Computed values

When CoCd2 in #70 is calculated with RPBE, the net magnetic moment μ is 0.40 μ_B/atom.